Mg(IO3)2 (space group P21) / r2SCAN+U / mass density: 4.62 g/cm³ / formation energy with respect to competing phases: -116 meV/atom